Calculated properties

## Zr$_{2}$GeSiO$_{8}$ in I-4
r2SCAN+D3(BJ) results
average electron effective mass: 2.38 mₑ

## Al$_{4}$AsSb$_{3}$ in R3m
r2SCAN meta-GGA results
average electron effective mass: 0.14 mₑ

## BiSb3Se2Te4, sheet
GGA-PBE results
average electron effective mass: 0.10 mₑ

## ZrPI in P3m1, sheet, 2 layers
PBE+D3(BJ) results
average electron effective mass: 0.57 mₑ

## Li$_{2}$NbBiO$_{6}$ in R3
GGA-PBE results
average electron effective mass: 0.67 mₑ

## 3R-MoS$_{2}$ in R3m
rev-vdW-DF2 results
average electron effective mass: 0.64 mₑ
experimental value: MoS2 (P63/mmc): electron mass 0.85 m_e (approximate, electron-doped surface layer, density of order 1e13 cm-2, ARPES)

## Mg$_{2}$CdHg$_{3}$Te$_{6}$ in C2
r2SCAN meta-GGA results
average electron effective mass: 0.07 mₑ

## HfSnW$_{2}$O$_{10}$ in Cm
rev-vdW-DF2 results
remark: doubtful
average electron effective mass: 0.62 mₑ